compound  system  method  centre-to-ligand Se–N distance [Å]  θ_N-Se-N [deg]
gaseous Se(NEtMe)2  name: bis(ethylmethylamido)selenium  ωB97X-D3(BJ)  1.820  108